{"compound": "gas-phase protolysis Cu(dmap)2 + CH3OH → Cu(CH3O)(dmap) + Hdmap", "system": "Hdmap: 1-dimethylamino-2-propanol, dmap: 1-dimethylamino-2-propoxide", "method": "ωB97M-V//ωB97X-D3(BJ)", "Eckart tunneling correction factor for the highest transition state at 100 °C": 1, "Eckart tunneling correction factor for the highest transition state at 200 °C": 1, "Eckart tunneling correction factor for the highest transition state at 300 °C": 1, "Eckart tunneling correction factor for the highest transition state at 400 °C": 1}
{"compound": "SiH3SiH2 on Si-terminated tetragonal MoSi2(112) in the presence of preadsorbed fluorine (14.5 × 10¹⁴ atoms/cm²)", "system": "supercell area of 1.24 nm²", "method": "RPBE//rev-vdW-DF2", "remark": "the same calculation in rev-vdW-DF2 missed its lab check on clean surfaces; the surface itself rearranges; the layer rearranges into a higher form than its reference, and a lower one may exist; an adsorbed state may be short-lived; the layer has a lower arrangement that the search missed; may include a further rebuilding of the surface", "ΔE_form (ref. SiH4(g) and H2(g)) [eV]": 1.11, "change in adsorption energy relative to the clean surface (positive = weaker binding) [eV]": 1.48}
{"compound": "tetragonal SrTiO3(001) (SrO termination), clean at the outset, carrying 0.8 adsorbed HBr per nm²", "system": "1.21 nm² supercell", "method": "HSE06//r²SCAN+rVV10", "E_vac(modified) − E_vac(unmodified), each relative to the potential deep in the slab [eV]": 1.29}
{"compound": "t-HfO2 (space group P42/nmc) with 6.25% La on cation sites, 1.56% compensating V_O and 1.56% uncompensated V_O, each per O site", "system": "relaxed lattice parameters and positions (zero stress), one Hf30La2O62 SQS, no configurational averaging", "method": "r²SCAN+rVV10", "remark": "this method missed its lab check; the tetragonal cell is distorted, and is tetragonal only on average", "relative energy with respect to the ferroelectric Pca2_1 phase [meV per formula unit]": 33.1}
{"compound": "nitrogen vacancy near the Al2O3/GaN(0001) interface", "system": "6.1 Å into the GaN from interface 2, the N face, (000-1), of GaN against Al2O3, total charge +2, reaction: H in the N vacancy → the vacancy + H on a nearby anion", "method": "HISS", "remark": "one path at one site in one model; not checked against measurements", "forward energy barrier [eV]": 2.65}
{"compound": "the reaction (CH3)3CNH2* → CH3C(CH2)(CH3)NH2* + H* on Ru(0001) precovered with 9.8 O per nm²", "system": "1.02 nm² cell", "method": "rev-vdW-DF2", "remark": "this method missed its lab check on clean surfaces' barriers; any barrier to entering the layer is left out", "transition-state energy relative to the gas-phase reactant [eV]": -0.86}
{"compound": "gaseous SO2(OH)", "system": "name: hydroxodioxosulfur", "method": "G0W0@ωB97X-D3(BJ)//ωB97X-D3(BJ)", "remark": "not checked against measurements", "negative of the energy of occupied level 1 relative to vacuum, counted from the highest, degenerate levels grouped [eV]": 11.0, "negative of the energy of occupied level 2 relative to vacuum, counted from the highest, degenerate levels grouped [eV]": 12.9, "negative of the energy of occupied level 3 relative to vacuum, counted from the highest, degenerate levels grouped [eV]": 13.8, "negative of the energy of occupied level 4 relative to vacuum, counted from the highest, degenerate levels grouped [eV]": 14.1, "negative of the energy of occupied level 5 relative to vacuum, counted from the highest, degenerate levels grouped [eV]": 14.7, "negative of the energy of occupied level 6 relative to vacuum, counted from the highest, degenerate levels grouped [eV]": 16.0}
{"compound": "monoclinic gallium sesquioxide", "system": "hafnium replacing gallium paired with lithium replacing gallium, charge +1, spin 1, on the Ga site with 4 O at a mean 1.84 Å and the Ga site with 6 O at a mean 2.00 Å, about C1 symmetry, nucleus: Hf with 6 O at 2.02 to 2.15 Å, part of the defect, 4.85 Å from the atom with the most spin", "method": "DD-PBE0 on HSE06 geometries", "remark": "the isotropic part lacks core polarization", "isotropic component of the ¹⁷⁷Hf hyperfine tensor [MHz]": -0.01, "axial part (A∥ − A_iso)/2 of the ¹⁷⁷Hf hyperfine tensor [MHz]": 0.02}
{"compound": "GaAs (F-43m) with Pb on 3.12% of the Ga sites (6.9×10²⁰ cm⁻³)", "system": "periodic array of neutral dopants, at the undoped r2SCAN lattice, no spin-orbit coupling", "method": "TASK on r²SCAN geometries", "remark": "not checked against measurements", "computed mean energy of the majority-spin in-gap impurity band above the valence band maximum [eV]": 1.31, "computed low-energy edge of the spin-majority impurity band (IB) in the forbidden gap, measured from the VB top [eV]": 0.85, "computed majority-spin in-gap impurity band maximum above the valence band edge [eV]": 1.43, "in-gap impurity band filling (majority spin) [%]": 93, "fraction of the majority-spin in-gap impurity band localized on Pb [%]": 27, "weight of the majority-spin in-gap impurity band on the neighbors of Pb [%]": 48}
{"compound": "gas-phase protolysis Mo((CH3)3CN)2Cl2 + HCOOH → Mo((CH3)3CN)2(HCOO)Cl + HCl", "method": "transition-state theory with Eckart tunneling on ωB97M-V//ωB97X-D3(BJ)", "remark": "this method missed its lab check on rates; a lower saddle may exist", "log₁₀ of the rate coefficient in cm³ molecule⁻¹ s⁻¹ at 100 °C in the high-pressure limit": -18.7, "log₁₀ of the rate coefficient in cm³ molecule⁻¹ s⁻¹ at 200 °C in the high-pressure limit": -18.0, "log₁₀ of the rate coefficient in cm³ molecule⁻¹ s⁻¹ at 300 °C in the high-pressure limit": -17.4, "log₁₀ of the rate coefficient in cm³ molecule⁻¹ s⁻¹ at 400 °C in the high-pressure limit": -17.0}
{"compound": "H2O + Ga(OH)2(NHGaCl2(H2O))(H2O) → Ga(OH)2(NH2)(H2O) + GaCl2(OH)(H2O) in aqueous solution", "system": "in pure water, 1 M undissociated molecules, continuum solvation only", "method": "PBE0-D3(BJ)/SMD//B3LYP-D4", "remark": "checked against only a few measurements", "ΔG of reaction (25 °C) [kJ mol⁻¹]": 5.1}
{"compound": "aqueous reaction SiF3(N(CH3)(SiH3)) + H3PO4 → SiH3(NHCH3) + SiF3(OP(O)(OH)2)", "system": "in pure water, 1 M undissociated molecules, continuum solvation only", "method": "LC-ωPBE-D3(BJ)/SMD//B3LYP-D4", "remark": "checked against only a few measurements", "ΔG of reaction (25 °C) [kJ mol⁻¹]": -8.3}
{"compound": "Sb-doped Mo(100) (one substitutional dopant, site 1.4 Å below the surface)", "method": "rev-vdW-DF2", "remark": "this method missed its lab check on pure metals", "substitutional impurity formation energy (μ_Sb set by gaseous SbH3 minus 3/2 H2, μ_Mo by bulk solid Mo) [eV]": -0.83, "seg. energy (ref. like site at depth 4.6 Å, negative favors this site) [eV]": -0.54}
{"compound": "amorphous 1:3:2 indium-gallium-zinc oxide", "system": "Ga atom (bonded to 4 O at 1.83 to 2.02 Å), undefected host, quenched structure no. 8", "method": "r²SCAN", "remark": "such values missed their lab check; a learned potential made the glass", "gallium-71 quadrupolar coupling C_Q [MHz]": -22.3, "quadrupolar asymmetry parameter ηQ": 0.47}
{"compound": "silicon-rich amorphous SiN:H containing 13 at.% hydrogen (modeled as Si52N56H16)", "system": "one N2 molecule, at one cell's bottleneck, in a ring of 8 Si and 6 N atoms, centred 1.22 Å from the nearest atom of the undisturbed glass, closest contact N to H 2.03 Å", "method": "r²SCAN on r²SCAN+rVV10 geometries", "remark": "not checked against measurements; the glass is a bond-switching model; for the intact gas, which may also react with the glass", "gas permeation barrier, taken as the maximum insertion energy along the easiest path through the glass with respect to the free gas [eV]": 3.45, "diffusion barrier (highest point on the lowest-barrier path through the glass, relative to the lowest-energy site) [eV]": 3.14}
{"compound": "excess chlorine atom in a-Ru70Ta30", "system": "averaged over structural models", "method": "r²SCAN on a learned potential's geometries", "remark": "a learned potential made the glass; too high, as those sites weren't relaxed in DFT", "median energy of its other sites above the most stable [eV]": 2.16}
{"compound": "Ir(hfac)(CO)2 adsorbed on Ir(111) precovered with 7.4 Si per nm²", "system": "1.61 nm² cell, hfac: hexafluoroacetylacetonate", "method": "rev-vdW-DF2", "remark": "the surface itself rearranges", "shortest adsorbate-to-substrate Ir–Si bond distance [angstrom]": 2.34, "shortest adsorbate-to-substrate C–Si bond distance [angstrom]": 1.93, "shortest adsorbate-to-substrate O–Si bond distance [angstrom]": 1.64, "d_max(Ir-C) within the adsorbate [angstrom]": 2.14, "d_max(C-O) within the adsorbate [angstrom]": 1.44, "Ir–O bond distance in the adsorbate [angstrom]": 1.99}
{"compound": "amorphous SiO2 with 4.1 × 10¹⁴ OH groups/cm²", "system": "reaction O-H* + SiMe2Cl2 → O-SiMe2Cl* + HCl (first ligand exchange), cell area 1.45 nm²", "method": "transition-state theory on HSE06-D3(BJ)//r²SCAN+rVV10 with a CCSD(T) cluster correction", "remark": "r2SCAN+rVV10 missed its lab check on barriers; one patch of a glass that a learned potential made", "log10 of the gas-surface reaction rate per available site (s⁻¹) at a reactant partial pressure of 1 Torr and 100 °C": -8.2, "log10 of the gas-surface reaction rate per available site (s⁻¹) at a reactant partial pressure of 1 Torr and 200 °C": -6.4, "log10 of the gas-surface reaction rate per available site (s⁻¹) at a reactant partial pressure of 1 Torr and 300 °C": -5.2, "log10 of the gas-surface reaction rate per available site (s⁻¹) at a reactant partial pressure of 1 Torr and 400 °C": -4.4, "log10 surface reaction rate constant (s⁻¹, from the adsorbed state, 100 °C)": -8.1, "log10 surface reaction rate constant (s⁻¹, from the adsorbed state, 200 °C)": -4.0}
{"compound": "an α-In2Se3-type monolayer of Al2Se3", "system": "in a form with sixfold metals and the middle anion off-centre, on its own relaxed lattice", "method": "r²SCAN", "remark": "not checked against measurements", "ΔE_tot w.r.t. the polar polymorph [meV per 5-atom cell]": 126.32}
{"compound": "bare (111)-oriented platinum surface", "system": "ordered monolayer of the phosphonic acid C10H6F17O3P (R-PO(OH)2 → RPO3H* + ½ H2, R = 1H,1H,2H,2H-perfluorodecyl)", "method": "r²SCAN+rVV10 on rev-vdW-DF2 geometries", "remark": "not checked against measurements; a small difference, which magnifies errors", "energy change per molecule added on taking the packing density from 2.50 to 3.00 per nm² (negative if energy is released) [eV]": -2.4, "energy change per molecule added on taking the packing density from 3.00 to 3.75 per nm² (negative if energy is released) [eV]": -1.6}
{"compound": "1T-TiS2 monolayer, free-standing, with adjacent upper-face and lower-face S vacancies at minimum separation and one V atom", "method": "HSE06+rVV10 on r²SCAN+rVV10 geometries", "remark": "the same calculation in r2SCAN+rVV10 missed its lab check; the empty opening is metastable", "ETS − E_free atom for penetration through the sheet [eV]": -2.96, "ΔETS for passing through the sheet (ref. adatom on pristine sheet) [eV]": 1.10}
{"compound": "Cl diffusion along the coincidence interface of Rh(111) with Si-terminated 3C-SiC(111)", "system": "4:3 coincidence cell, rotation angle 30°, SiC strained by 0.7% and 0.7%", "method": "RPBE", "remark": "the same calculation in r2SCAN missed its lab check; an idealized interface", "energy of substitutional Cl above the most favourable Cl configuration there [eV]": 0.03, "energy of the Cl_Rh–v_Rh pair above the most favourable Cl configuration there [eV]": 0.00, "interstitial or interstitialcy Cl defect energy, with the most stable Cl state there as zero [eV]": 1.87}
{"compound": "loss of one H atom from adsorbed SiH3OCH(CH3)2 to the Si/Ti-terminated Ti5Si3(0001) surface, leaving SiH2OCH(CH3)2* and H*", "method": "r²SCAN+rVV10//rev-vdW-DF2", "remark": "not checked against measurements; run without spin, with rev-vdW-DF2's change with spin added; the program warned about an electronic state", "reaction energy at infinite separation of the adsorbed species [eV]": -1.05}
{"compound": "hydroxylated monoclinic ZrO2(-111), with 4.5 bridging OH per nm²", "system": "F atom (bonded to Si, and to Zr of the surface; one of 2 alike) of intact adsorbed SiF4, coverage 0.75 per nm²", "method": "r²SCAN ΔSCF on r²SCAN+rVV10 geometries", "remark": "its lab check passed, but had no case like this; a bond of the surface opens", "binding energy Eb of the fluorine 1s level with respect to the vacuum level of the surface without adsorbates (calibrated to one measured line) [eV]": 690.16}